{"compound": "Si(100)(2×1) with H–Si–Si–H dimers after taking up 1.7 × 10¹⁴ HCl/cm²", "system": "recoil ejection of SiH2 from the surface, 6.457 eV of recoil energy imparted along the outward normal to the entire SiH2 moiety, attached via 2 Si–Si bonds with its Si lying 1.82 Å beneath the topmost atom, 1.18 nm² simulation cell, 0 K, single run", "method": "r2SCAN molecular dynamics", "magnetic moment within the SiH2's atomic spheres (at 8.46 fs) [μB]": 0.00, "magnetic moment within the SiH2's atomic spheres (at 18.2 fs) [μB]": 0.00, "magnetic moment within the SiH2's atomic spheres (at 29.19 fs) [μB]": 0.00, "magnetic moment within the SiH2's atomic spheres (at 47.46 fs) [μB]": 0.00, "magnetic moment within the SiH2's atomic spheres (at 83.46 fs) [μB]": 0.00, "magnetic moment within the SiH2's atomic spheres (at 141.5 fs) [μB]": 0.00}